Computed values

compound	symmetry	system	theory	remark	result
SnSi₅C₆	P3m1	+1.5% biaxial strain in the (10-10) plane, other dimensions held	GGA-PBEsol	-	E_strained − E_unstrained 7.896 meV per atom; average of the two in-plane principal stresses (tension taken as positive) 7.378 GPa
KNaZn₂F₆	Fm3̄m	-3% uniaxial strain along [001]	SevenNet-l3i5 (machine-learned potential)	-	E_strained − E_unstrained 4.430 meV per atom; σ (uniaxial, tension positive) -3.573 GPa
TiWO₅	Pmn2₁	+1.2% shear strain between [100] and [001]	GGA-PBEsol	-	E_strained − E_unstrained 0.108 meV per atom; tangential stress 0.222 GPa
Ni₄GeSi₃	Pm	+3% biaxial strain in the (001) plane, other dimensions held	GFN1-xTB (tight binding)	doubtful: it relaxed to a cell whose proportions differ from the given one's by over 8%	E_strained − E_unstrained 15.70 meV per atom; average of the two in-plane principal stresses (tension taken as positive) 5.382 GPa
strontium aluminum tantalate	P4/mmm	-0.5% uniaxial strain along [100]	PET-MAD-S 1.6 (machine-learned potential)	-	E_strained − E_unstrained 0.305 meV per atom; σ (uniaxial, tension positive) -1.628 GPa
delta3-molybdenum mononitride	-	-1% uniaxial strain along [1-100]	PET-MAD-S 1.6 (machine-learned potential)	doubtful: the cells may differ in a second way, such as a distortion that only some of them made, so their differences needn't come from the stated change	E_strained − E_unstrained -8.552 meV per atom; σ (uniaxial, tension positive) -2.304 GPa
YSc2In2N5	Imm2	+0.5% uniaxial strain along [100]	SevenNet-l3i5 (machine-learned potential)	-	E_strained − E_unstrained 0.257 meV per atom; σ (uniaxial, tension positive) 1.279 GPa
SnGe₃Si₂N₈	Imm2	-1% biaxial strain in the (001) plane	PET-OMat-S (machine-learned potential)	-	E_strained − E_unstrained 2.296 meV per atom; average of the two in-plane principal stresses (tension taken as positive) -3.689 GPa
Ga₂Al₂As₃Bi	Pm	+3% biaxial strain in the (001) plane, other dimensions held	PET-OMat-S (machine-learned potential)	-	E_strained − E_unstrained 18.06 meV per atom; average of the two in-plane principal stresses (tension taken as positive) 3.425 GPa
sphalerite-type cadmium(II) selenide	-	+1% uniaxial strain along [110]	bond-order (force field)	-	E_strained − E_unstrained 0.460 meV per atom; σ (uniaxial, tension positive) 0.524 GPa
SiGeC₁₄	Imm2	+1.5% biaxial strain in the (001) plane	GFN1-xTB (tight binding)	-	E_strained − E_unstrained 7.272 meV per atom; average of the two in-plane principal stresses (tension taken as positive) 10.74 GPa
Cd₃Zn₃STe₅	Cm	-0.5% biaxial strain in the (001) plane	PET-OMAD-S (machine-learned potential)	-	E_strained − E_unstrained 0.423 meV per atom; average of the two in-plane principal stresses (tension taken as positive) -0.451 GPa
InGaSTe	Pmn2₁	-3% uniaxial strain along [100]	GGA-PBEsol	-	E_strained − E_unstrained 4.518 meV per atom; σ (uniaxial, tension positive) -1.895 GPa
GeSi3	Imm2	+1.5% biaxial strain in the (010) plane	GGA-PBE	-	E_strained − E_unstrained 5.957 meV per atom; average of the two in-plane principal stresses (tension taken as positive) 2.922 GPa
2H-gallium monosulfide	-	+1.6% biaxial strain in the (0001) plane, other dimensions held	PET-OMat-S+D3(BJ) (machine-learned potential)	-	E_strained − E_unstrained 4.837 meV per atom; average of the two in-plane principal stresses (tension taken as positive) 2.184 GPa
HfMoN₂	P3̄m1	-2% biaxial strain in the (11-20) plane	PET-MAD-S 1.6 (machine-learned potential)	-	E_strained − E_unstrained 15.49 meV per atom; average of the two in-plane principal stresses (tension taken as positive) -11.19 GPa